crystal & space group & method & result \\
\hline
NaLiBrCl & P6$_{3}$mc & r²SCAN+rVV10 & formation energy -1.91 eV per atom \\
Ba2SnBiSb & Pmmn & r²SCAN+rVV10 & average Bader charge of Ba 1.24 e; average Bader charge of Sn -0.79 e; average Bader charge of Bi -0.52 e; average Bader charge of Sb -1.17 e \\
Sr$_{2}$MgNpO$_{6}$ & P2$_{1}$/c & r²SCAN & volume 13.6 A^3/atom \\
Mn$_{3}$InC & Pm-3m & r²SCAN & reflectivity (450 nm) 44 %; reflectivity (550 nm) 46 %; reflectivity (633 nm) 51 %; reflectivity (650 nm) 53 % \\
Ca$_{2}$FeNb$_{2}$O$_{8}$ & C2/c & r²SCAN+U & incompressibility 110 GPa \\
NiTa$_{4}$S$_{8}$ & P6$_{3}$/mmc & r²SCAN & absolute local spin moment on Ni including SOC 1.22 Bohr magnetons; total spin magnetization with SOC 1.66 μB per formula unit \\
C$_{22}$H$_{30}$CuN$_{4}$O$_{14}$S$_{2}$ & P-1 & r²SCAN+rVV10 & splitting between the top valence band and the next same-spin band 0.87 eV; absolute VBM↑–VBM↓ separation 0.35 eV \\
BaNi$_{4}$P$_{2}$ & R-3m & r²SCAN & barium 5d density of states at the Fermi energy per eV per barium atom 0.67; nickel 3d density of states at the Fermi energy per eV per nickel atom 0.94; phosphorus 3p density of states at the Fermi energy per eV per phosphorus atom 0.57 \\